Calculated properties

- TiN (100), bare, MoO2Cl2 adsorbed on a full inhibitor layer of octylphosphonic acid (bound by OctPO3H2 → PC8H18O3* + ½ H2; 5.0 per nm²), 1.78 nm² cell: transition-state theory on optB88-vdW//r2SCAN+rVV10 (remark: not checked against measurements; with estimated vibrations) log10 k<sub>des</sub> (k<sub>des</sub> in s⁻¹) for desorption of the intact molecule at 250 °C 12.9
- pristine Ru(0001), tricarbonyl(trimethylenemethane)ruthenium adsorbed on a full inhibitor layer of butylsilane (bound by SiH3(nBu) → SiC4H10* + H2; 6.3 per nm²), less one molecule per cell,, 1.57 nm² cell: transition-state theory on optB88-vdW//r2SCAN+rVV10 (remark: not checked against measurements; the reference layer relaxed to a lower form; with estimated vibrations) log10 k<sub>des</sub> (k<sub>des</sub> in s⁻¹) for desorption of the intact molecule at 150 °C 12.0
- H-terminated 4H-SiC(0001) (one H per surface Si atom), tetrakis(ethylmethylamido)hafnium adsorbed, 1.56 nm² cell: transition-state theory on optB88-vdW//r2SCAN+rVV10 (remark: not checked against measurements; on the hexagonally stacked one of this polytype's two terraces) log10 k<sub>des</sub> (k<sub>des</sub> in s⁻¹) for desorption of the intact molecule at 150 °C 9.5, log10 k<sub>des</sub> (k<sub>des</sub> in s⁻¹) for desorption of the intact molecule at 250 °C 11.3, log10 k<sub>des</sub> (k<sub>des</sub> in s⁻¹) for desorption of the intact molecule at 350 °C 12.5
- Si(100)-(2×1) with Cl-Si-Si-Cl surface dimers (one Cl per dimer atom), (cyclopentadienyl)tris(dimethylamido)hafnium adsorbed, 1.18 nm² cell: transition-state theory on optB88-vdW//r2SCAN+rVV10 (remark: not checked against measurements; an electron probably moves on adsorption) log10 k<sub>des</sub> (k<sub>des</sub> in s⁻¹) for desorption of the intact molecule at 150 °C 10.3, log10 k<sub>des</sub> (k<sub>des</sub> in s⁻¹) for desorption of the intact molecule at 250 °C 11.9, log10 k<sub>des</sub> (k<sub>des</sub> in s⁻¹) for desorption of the intact molecule at 350 °C 13.0